DFT results

We ran HSE06 + spin-orbit coupling on electrons as charge carriers in CuCoPtS₄ (Imma, orthorhombic) and found that its maximum power factor divided by relaxation time at room temperature is 13 ×10¹⁰ W/(m K² s), its maximum power factor divided by relaxation time at 600 K is 42 ×10¹⁰ W/(m K² s) and its maximum power factor divided by relaxation time at 900 K is 77 ×10¹⁰ W/(m K² s). We ran r2SCAN + spin-orbit coupling on hole-type charge carriers in H-type lanthanum disilicate (remark: The holes are so heavy that they may hop rather than move in bands, which the calculation assumes) and found that its maximum power factor divided by relaxation time at 900 K is 3.4 ×10¹⁰ W/(m K² s). When electrons in LaLuO3 (R-3c) is calculated with HSE06 + spin-orbit coupling, the peak relaxation-time-normalized power factor at room temperature with S at least 100 μV K⁻¹ in absolute value is 3.2 ×10¹⁰ W/(m K² s). We ran r2SCAN + spin-orbit coupling on electrons in Ba5Nb2O9(O2) (C2/c) and found that its maximum power factor divided by relaxation time at room temperature is 5.9 ×10¹⁰ W/(m K² s), its maximum power factor divided by relaxation time at 600 K is 12 ×10¹⁰ W/(m K² s) and its maximum power factor divided by relaxation time at 900 K is 15 ×10¹⁰ W/(m K² s). We ran HSE06 + spin-orbit coupling on hole-type charge carriers in WAl₅ (P6₃22, hexagonal) and found that its maximum power factor divided by relaxation time at room temperature is 0.027 ×10¹⁰ W/(m K² s). When hole-type charge carriers in sodium bifluoride (R-3m, rhombohedral) is calculated with HSE06 + spin-orbit coupling, the maximum power factor divided by relaxation time at room temperature is 36 ×10¹⁰ W/(m K² s), the maximum power factor divided by relaxation time at 600 K is 47 ×10¹⁰ W/(m K² s) and the maximum power factor divided by relaxation time at 900 K is 44 ×10¹⁰ W/(m K² s). We ran HSE06 + spin-orbit coupling on electrons in ZnHfN2 (I41/amd) and found that its maximum power factor divided by relaxation time at room temperature is 4.5 ×10¹⁰ W/(m K² s), its maximum power factor divided by relaxation time at 600 K is 15 ×10¹⁰ W/(m K² s) and its maximum power factor divided by relaxation time at 900 K is 27 ×10¹⁰ W/(m K² s). When hole-type charge carriers in tetragonal double perovskite strontium zinc tungstate is calculated with HSE06 + spin-orbit coupling, the maximum power factor divided by relaxation time at room temperature is 37 ×10¹⁰ W/(m K² s), the maximum power factor divided by relaxation time at 600 K is 64 ×10¹⁰ W/(m K² s) and the maximum power factor divided by relaxation time at 900 K is 73 ×10¹⁰ W/(m K² s). We ran HSE06 + spin-orbit coupling on electrons as charge carriers in magnesium sulfide (R3m, rhombohedral) and found that its maximum power factor divided by relaxation time at room temperature is 2.0 ×10¹⁰ W/(m K² s), its maximum power factor divided by relaxation time at 600 K is 5.3 ×10¹⁰ W/(m K² s) and its maximum power factor divided by relaxation time at 900 K is 13 ×10¹⁰ W/(m K² s). We ran r2SCAN + spin-orbit coupling on holes in Cd4ZnS5 (R3m) and found that its peak relaxation-time-normalized power factor at room temperature with S at least 100 μV K⁻¹ in absolute value is 8.5 ×10¹⁰ W/(m K² s). We ran HSE06 + spin-orbit coupling on electrons in W3MoSe4S4 (P-6m2) and found that its maximum power factor divided by relaxation time at room temperature is 8.7 ×10¹⁰ W/(m K² s), its maximum power factor divided by relaxation time at 600 K is 19 ×10¹⁰ W/(m K² s) and its maximum power factor divided by relaxation time at 900 K is 36 ×10¹⁰ W/(m K² s). We ran HSE06 + spin-orbit coupling on electrons as charge carriers in SrLa₂WO₇ (P2₁/c, monoclinic) (remark: The electrons are so heavy that they may hop rather than move in bands, which the calculation assumes) and found that its maximum power factor divided by relaxation time at room temperature is 7.7 ×10¹⁰ W/(m K² s).